Simulation summary

Task: estimate the HSE06 ΔSCF on r2SCAN+rVV10 geometries result for a Cl atom (bonded to Al, and to 2 Hf of the surface; Cl-Al 2.39 Å, Cl-surface Hf 2.53 to 2.80 Å) of intact adsorbed AlCl3 on clean (001) face of HfO₂ in the monoclinic phase (adsorption density 0.95 nm⁻²) (remark: its lab check passed, but had no case like this; the surface is metastable, as it has a lower form; at best metastable, as a reacted form is lower).
Answer: core-level Cl 2p3/2 binding energy (from the vacuum level of the adsorbate-free surface, calibrated to one measured line) 204.78 eV

Task: estimate the HSE06 ΔSCF on r2SCAN+rVV10 geometries result for a Cl atom (bonded to Al; one of 2 alike) of intact adsorbed AlCl3 on Si₀.₅Ge₀.₅(100)-p(2×2) (clean, asymmetric-dimer model) (adsorption density 0.82 nm⁻²) (remark: its lab check passed, but had no case like this; one random arrangement of the alloy).
Answer: core-level Cl 2p3/2 binding energy (from the vacuum level of the adsorbate-free surface, calibrated to one measured line) 203.85 eV